O_N at the 180° (10-10) domain wall in wurtzite AlN, the zigzag inversion boundary IDB*, charge +1, one defect per 185 Å² of wall
functional: r2SCAN on r2SCAN+rVV10 geometries
remark: not checked against measurements; uncorrected for its images' field, which can attract the wall
binding energy to the wall (positive if they attract): 0.135 eV
size of its energy difference between the two domains: 0.000 eV

gas-phase dissociative electron attachment e⁻ + AlH2(NEtMe) → AlH(NEtMe)⁻ + H
functional: r2SCAN-D4//ωB97X-D3(BJ)
remark: not checked against measurements
thermochemical threshold energy at 0 K: 2.53 eV

Sr4Ti3O10 in the Ruddlesden-Popper structure, stress-free, space group Cmce
functional: DFT (PBEsol)
remark: not checked against measurements
lowest zone-center optical phonon (34-atom cell, no LO-TO splitting): 33 cm-1
highest zone-center optical phonon (34-atom cell, no LO-TO splitting): 816 cm-1

CH3C(CH3)OH* → CH3C(CH3)O* + H* on Ru(0001)
functional: optB88-vdW//rev-vdW-DF2
remark: the same calculation in rev-vdW-DF2 missed its lab check
activation barrier from the adsorbed reactant: 0.78 eV

hydrogen transfer from adsorbed CH3N to the N-terminated ε-TaN(10-11) surface to form adsorbed CH2N
functional: harmonic transition-state theory on r2SCAN+rVV10//rev-vdW-DF2
remark: the same calculation in rev-vdW-DF2 missed its lab check on barriers
log10 of the forward rate constant in s⁻¹ (200 °C): 4.6
log10 of the forward rate constant in s⁻¹ (300 °C): 6.0
log10 of the forward rate constant in s⁻¹ (400 °C): 7.0
log10 of the backward rate constant in s⁻¹ (300 °C, per site at unit coverages): 0.5

gas-phase dissociative electron attachment e⁻ + Ta(NtBu)(NEtMe)3 → Ta(NEtMe)3⁻ + NtBu
functional: ωB97M-V//ωB97X-D3(BJ)
remark: not checked against measurements; the double hybrid and the other functionals disagree
thermochemical threshold energy at 0 K: 6.31 eV

chlorine interstitial defect in amorphous In-Ga-Zn oxide of metal composition In:Ga:Zn = 1:2:1, Fermi level at the conduction band minimum, against ½Cl2
functional: DFT (r2SCAN)
remark: a learned potential made the glass; not checked against measurements
standard deviation over sites of the formation energy (charge -1): 0.58 eV

β-Si3N4(0001) with 6.0 NH2/nm² and 6.0 NH/nm², band of the N-H stretch of weakly hydrogen-bonded NH2 bonded to Hf and Si (one mode per cell) at the reacting site before the step N-HfCl3* + NH3 → N-HfCl2(NH2)* + HCl (earlier: HfCl4 binds at N-H and loses Cl as HCl), 1.5 nm² cell
functional: r2SCAN+rVV10
remark: such values missed their lab check in r2SCAN+rVV10; rough for a hydrogen-bonded group
anharmonic wavenumber (Morse estimate): 3144 cm-1

α-cristobalite SiO2(101) with 4.9 F per nm², etch step (*O)SiF3 + H2O(g) → *OH + SiF3(OH)(g) (H2O breaking the last Si-O back bond; once the site has reacted with 2 HF), 1.63 nm² cell
functional: transition-state theory on r2SCAN+rVV10
remark: this method missed its lab check on barriers
log10 of the rate of crossing the barrier in s⁻¹ (from the gas at 1 Torr, per free site, 25 °C): -10.2
log10 of the rate of crossing the barrier in s⁻¹ (from the gas at 1 Torr, per free site, 250 °C): -5.1
log10 of the rate of crossing the barrier in s⁻¹ (from the gas at 1 Torr, per free site, 600 °C): -2.2
log10 of the rate constant of crossing the barrier in s⁻¹ (from the adsorbed state, 25 °C): -9.1
log10 of the rate constant of crossing the barrier in s⁻¹ (from the adsorbed state, 250 °C): 0.0
log10 of the rate constant of crossing the barrier in s⁻¹ (from the adsorbed state, 600 °C): 4.8

silicon-doped wurtzite Al0.75Sc0.25N (6.25% of the cation sites) with 2.08% compensating cation vacancies, (0001) film at 0% biaxial strain, one quasi-random Al32Sc12Si3N48 cell
functional: DFT-LDA
remark: not checked against measurements
static permittivity perpendicular to c (at fixed strain): 9.62
static permittivity along c (at fixed strain): 12.93

amorphous In-Ga-Zn oxide (In:Ga:Zn = 2:1:3), O vacancy holding one H (charge 0; as H on metal; the missing O was bonded to 2 In and 1 Zn; nearest metals Zn at 1.8 Å, In at 2.1 Å, In at 2.3 Å, In at 3.4 Å and Zn at 3.4 Å)
functional: HSE06 on r2SCAN geometries
remark: not checked against measurements; a learned potential made the glass; it may ionize in a larger cell; this form is never the stable one in HSE06
standard deviation of the whole ESR pattern from In, Ga and H hyperfine splittings: 253.2 mT
standard deviation of the whole ESR pattern from In, Ga and H hyperfine splittings (without the nucleus that adds most): 177.6 mT
participation ratio of the spin (as a share of a cell of about 160 atoms): 0.059

isolated slab with 6 metal-atom layers built from bulk ferroelectric Pca21 HfO2 in the (001) orientation, polar axis c, with 4 H2O taken up on each face per 26 Å² cell, faces named by its polarization as cut
functional: r2SCAN+rVV10
remark: not checked against measurements; the film left that phase as it relaxed, and what it became depends on the search
mean cation Bader charge in cation layer 1 (counted from the polarization's positive face): 2.68 e
mean cation Bader charge in cation layer 2 (counted from the polarization's positive face): 2.65 e
mean cation Bader charge in cation layer 3 (counted from the polarization's positive face): 2.65 e
mean cation Bader charge in cation layer 4 (counted from the polarization's positive face): 2.65 e
mean cation Bader charge in cation layer 5 (counted from the polarization's positive face): 2.65 e
mean cation Bader charge in cation layer 6 (counted from the polarization's positive face): 2.68 e